First-principles data

Q: What does r²SCAN give for B at the Σ3 (111)[1-10] symmetric tilt grain boundary in bcc Mo (interstitial, 1.45 solute atoms per nm²)?
A: The shortest B-Mo contact is 2.13 Å, the Bader charge of the B solute is -0.87 e and the segregation-induced normal expansion of the grain boundary, relative to the undecorated boundary is 0.12 Å.